Computed values

Compound  Theory  Si-H bond length within the adsorbate [Å]
SiH2OC(CH3)(CHC(CH3)(O)) adsorbed on Si-terminated NiSi2(111)  rev-vdW-DF2  1.49